Simulation summary

Crystal & Space group & System & expt. & Theory & Remark & Result \\
\hline
Li$_{2}$RaGeSe$_{4}$ & I$\bar{4}$2m & +1.6% (001) biaxial strain & - & HSE06 & - & a 7.149 angstrom; c-axis length 8.527 angstrom; theoretical density 4.788 g/cc; avg. NN distance r$_{NN}$ 2.582 angstrom; shortest Ra–neighbor distance in the first coordination shell 3.412 angstrom; longest center-to-vertex distance in the Ra coordination polyhedron 3.479 angstrom \\
K2Ca2BiAs & P4mm & -0.75% biaxial strain in the (001) plane & - & r²SCAN & - & a 5.202 angstrom; c-axis length 8.134 angstrom; theoretical density 3.337 g/cc; avg. NN distance r$_{NN}$ 3.177 angstrom; shortest Bi–neighbor distance in the first coordination shell 3.181 angstrom; longest center-to-vertex distance in the Bi coordination polyhedron 3.456 angstrom \\
Ba2ScBiO6 & R-3 & -2% biaxial strain in the (0001) plane & - & PBEsol & - & a 5.786 angstrom; theoretical density 7.325 g/cc; avg. NN distance r$_{NN}$ 2.225 angstrom \\
CdF2 & P42/mnm & - & CdF2 (Fm-3m): density = 6.39 g/cm³ & r²SCAN & - & a 5.103 angstrom; c-axis length 3.516 angstrom; theoretical density 5.456 g/cc; avg. NN distance r$_{NN}$ 2.214 angstrom; average bond length from Cd to its 6 closest atoms 2.234 angstrom \\
RaMgPH & P3m1 & +1% (0001) biaxial strain & - & r²SCAN & - & a 4.512 angstrom; c-axis length 5.254 angstrom; theoretical density 5.061 g/cc; avg. NN distance r$_{NN}$ 2.278 angstrom; shortest Mg–neighbor distance in the first coordination shell 1.906 angstrom; longest center-to-vertex distance in the Mg coordination polyhedron 1.906 angstrom \\
D022 TaNi3 & I4/mmm & - & a = 3.627, c = 7.455 Å (D022) & r²SCAN & - & a 3.599 angstrom; c-axis length 7.414 angstrom; theoretical density 12.35 g/cc; avg. NN distance r$_{NN}$ 2.545 angstrom \\
VCrPt$_{4}$ & Pmmm & - & - & r²SCAN & doubtful & a 2.770 angstrom; lattice constant b 3.768 angstrom; c-axis length 8.397 angstrom; theoretical density 16.73 g/cc; avg. NN distance r$_{NN}$ 2.696 angstrom; shortest Pt–neighbor distance in the first coordination shell 2.681 angstrom \\
BeZn$_{2}$STe$_{2}$ & Imm2 & - & - & r²SCAN & - & a 4.027 angstrom; lattice constant b 4.060 angstrom; c-axis length 17.18 angstrom; theoretical density 5.049 g/cc; avg. NN distance r$_{NN}$ 2.428 angstrom; average bond length from Te to its 4 closest atoms 2.561 angstrom \\